Computed values

Q: What does PBEsol give for the (100) surface of EuGa2Al2 (space group I4/mmm) (6.3 Å film)?
A: The calculated band gap is 0.00 eV.